wurtzite GaN (P63mc), Cd on Ga's site next to Mn on Ga's site, charge -1, spin 2, about Cs symmetry, nucleus: Ga with 4 N at 1.92 to 1.96 Å, 3.2 Å from the atom with the most spin, mean of 2 alike; DD-PBE0 on HSE06 geometries; quadrupole coupling eQVzz/h of ⁶⁹Ga: -4.71 MHz; net spin on the atom (in its Voronoi cell): 0.012 electrons
monoclinic Ga2O3, Mo on the Ga site (Mo_Ga), charge 0, spin 3/2, on the Ga site with 6 O at a mean 2.00 Å, about Cs symmetry, nucleus: Ga with 4 O at 1.83 to 1.86 Å, 3.33 Å from the atom with the most spin; r2SCAN on HSE06 geometries; quadrupole coupling eQVzz/h of ⁶⁹Ga: 18.0 MHz; net spin on the atom (in its Voronoi cell): 0.005 electrons